{"compound": "baddeleyite-type hafnium oxide", "system": "Co_i center, total magnetic moment 0 μB for q = -1 and 1 μB for q = -2", "method": "DD-r2SCAN", "remark": "one charge is never the lowest (negative U); such values missed their lab check", "vertical optical ionization energy, electron to the conduction band, initial charge state -2 [eV]": 2.60}